First-principles data

Ga₃Al₃TeSe₂S₃ [P31m], -1% (0001) biaxial strain | rVV10 | volume per atom: 24.7 Å³ per atom
C54 RuAl₂, -2% (001) biaxial strain | PET-MAD-S 1.6 (machine-learned potential) | volume per atom: 13.4 Å³ per atom